Calculated properties

We ran r2SCAN+rVV10 on Cr2TiS6 (space group C2/m, #12) (+0.75% strain applied along the [010] axis) and found that its atomic volume is 18 Å³ per atom.